crystal & symmetry & experimental value & theory & result \\
\hline
orthorhombic KNaSe3 & Cmc2_1 & - & PBE & mass per unit volume 3.46 g cm⁻³; ΔE vs. competing phases 27 meV/atom; cohesion energy 2.68 eV/atom \\
padmaite (BiPdSe) & - & density 9.86 g/cm³ (padmaite) & r²SCAN+rVV10 & mass per unit volume 9.70 g cm⁻³; ΔE vs. competing phases -32 meV/atom; cohesion energy 3.65 eV/atom; N(EF) 0.39 per eV per atom \\
cubic Th2MgTe & Fm-3m & - & PBEsol & mass per unit volume 9.19 g cm⁻³; N(EF) 0.90 per eV per atom \\
tetragonal Zr4CON2 & I4/mmm & - & r²SCAN & mass per unit volume 7.08 g cm⁻³; cohesion energy 7.28 eV/atom; N(EF) 0.29 per eV per atom \\
ZrPt & Cmcm & - & PBEsol & mass per unit volume 12.72 g cm⁻³; N(EF) 0.40 per eV per atom \\
W3Pt & P21/m & - & r²SCAN & mass per unit volume 19.83 g cm⁻³; ΔE vs. competing phases 38 meV/atom; cohesion energy 7.49 eV/atom; N(EF) 0.50 per eV per atom \\
La3Nb2N6 & I4/mmm & - & r²SCAN & mass per unit volume 6.81 g cm⁻³; ΔE vs. competing phases -213 meV/atom; cohesion energy 6.41 eV/atom; N(EF) 0.17 per eV per atom \\
SrCa7Pd2 & Fm-3m & - & r²SCAN & mass per unit volume 2.58 g cm⁻³; ΔE vs. competing phases 40 meV/atom; cohesion energy 2.76 eV/atom; N(EF) 0.55 per eV per atom \\
CaGeP2Se6 & P21 & - & r²SCAN & mass per unit volume 4.18 g cm⁻³; ΔE vs. competing phases 46 meV/atom; cohesion energy 3.39 eV/atom \\
rhombohedral Cs2Na2BaSb2 & R-3m & - & r²SCAN+rVV10 & mass per unit volume 4.18 g cm⁻³; ΔE vs. competing phases 23 meV/atom; cohesion energy 2.43 eV/atom \\
tetragonal thallium(I) orthosilicate & P4_2/n & - & r²SCAN & mass per unit volume 7.55 g cm⁻³; ΔE vs. competing phases 74 meV/atom; cohesion energy 4.17 eV/atom \\
tetragonal Na4UO5 & I4/m & - & r²SCAN & mass per unit volume 5.24 g cm⁻³; ΔE vs. competing phases -64 meV/atom; cohesion energy 4.93 eV/atom \\
tetragonal dipotassium pentafluoroaluminate & P4/mmm & K2AlF5 (K2AlF5-3, orthorhombic Pbcn): density 2.97 g/cm³ (single crystal, 293 K, X-ray density, single-crystal X-ray diffraction) & r²SCAN+rVV10 & mass per unit volume 2.66 g cm⁻³; ΔE vs. competing phases 22 meV/atom; cohesion energy 4.81 eV/atom \\
orthorhombic NaDyTi2O6 & Pmc2_1 & - & r²SCAN & mass per unit volume 5.68 g cm⁻³; ΔE vs. competing phases -27 meV/atom \\
cristobalite-type BAsO4 & I-4 & density 3.64 g/cm³ (tetragonal, 298 K) & r²SCAN+rVV10 & mass per unit volume 3.71 g cm⁻³; ΔE vs. competing phases -52 meV/atom; cohesion energy 5.32 eV/atom \\
tetragonal RbCrSCl & P4/nmm & - & r²SCAN+rVV10 & mass per unit volume 3.33 g cm⁻³; ΔE vs. competing phases 76 meV/atom; cohesion energy 3.76 eV/atom \\
orthorhombic TiNbO4(OH) & Pnma & - & r²SCAN & mass per unit volume 3.57 g cm⁻³; ΔE vs. competing phases 26 meV/atom; cohesion energy 6.14 eV/atom \\
orthorhombic HfZrRu2H6 & Amm2 & - & r²SCAN & mass per unit volume 9.10 g cm⁻³; ΔE vs. competing phases 0 meV/atom; cohesion energy 4.30 eV/atom; N(EF) 0.21 per eV per atom \\
monoclinic LiMn2Ni2P12 & P2_1/m & - & r²SCAN & mass per unit volume 4.21 g cm⁻³; cohesion energy 3.79 eV/atom; N(EF) 0.118 per eV per atom \\
cubic ZrCu4In & F-43m & - & r²SCAN & mass per unit volume 8.75 g cm⁻³; ΔE vs. competing phases 27 meV/atom; cohesion energy 4.10 eV/atom; N(EF) 0.53 per eV per atom \\
MgNiF4 & Cmmm & - & r²SCAN+U & mass per unit volume 4.00 g cm⁻³; ΔE vs. competing phases 2 meV/atom \\
3R-boron nitride & - & density 2.25 g/cm³ (rhombohedral); BN (cubic, F-43m): cohesive energy 6.5 eV per atom (corrected for zero-point energy) & r²SCAN & mass per unit volume 2.22 g cm⁻³; ΔE vs. competing phases -1241 meV/atom; cohesion energy 6.87 eV/atom \\
tetragonal Hf2CoIrBi2 & I-42d & - & r²SCAN+rVV10 & mass per unit volume 13.81 g cm⁻³; ΔE vs. competing phases 13 meV/atom; cohesion energy 5.68 eV/atom \\
rhombohedral TlZn2(BO3)Br2 & R3 & - & r²SCAN & mass per unit volume 4.38 g cm⁻³; ΔE vs. competing phases 4 meV/atom; cohesion energy 4.17 eV/atom \\
orthorhombic CaYSi2 & Amm2 & - & r²SCAN & mass per unit volume 3.42 g cm⁻³; ΔE vs. competing phases 41 meV/atom; cohesion energy 4.60 eV/atom; N(EF) 0.55 per eV per atom \\
Pt4In4Al & R-3m & - & r²SCAN & mass per unit volume 12.74 g cm⁻³; ΔE vs. competing phases 118 meV/atom; cohesion energy 4.60 eV/atom; N(EF) 0.33 per eV per atom \\
tetragonal BiThTe & P4/nmm & - & r²SCAN+rVV10 & mass per unit volume 10.13 g cm⁻³; ΔE vs. competing phases -33 meV/atom; cohesion energy 4.89 eV/atom; N(EF) 0.48 per eV per atom \\
rhombohedral lead nickelate & R-3 & - & r²SCAN+U & mass per unit volume 8.68 g cm⁻³; ΔE vs. competing phases 44 meV/atom \\
orthorhombic germanium(II) chloride & Pnma & - & rev-vdW-DF2 & mass per unit volume 3.19 g cm⁻³; ΔE vs. competing phases -74 meV/atom \\
monoclinic CsSeS & C2/c & - & r²SCAN+rVV10 & mass per unit volume 3.71 g cm⁻³; ΔE vs. competing phases 62 meV/atom; cohesion energy 3.00 eV/atom \\
rhombohedral cadmium(II) chloride & R-3m & density 4.05 g/cm³ (298 K), cohesive energy 2.53 eV per atom & r²SCAN+rVV10 & mass per unit volume 4.11 g cm⁻³; ΔE vs. competing phases -135 meV/atom; cohesion energy 2.75 eV/atom \\
trigonal SrLa4Ti4O15 & P321 & - & r²SCAN & mass per unit volume 6.09 g cm⁻³; ΔE vs. competing phases 24 meV/atom; cohesion energy 6.88 eV/atom \\